Within DFT (PBEsol), Sn4S5Te2Se (Cm) is found to have an alloy formation enthalpy from the Cm parent compounds Sn$_{4}$S$_{5}$Se$_{3}$ and Sn$_{4}$S$_{5}$Te$_{3}$ of 6.969 meV atom⁻¹.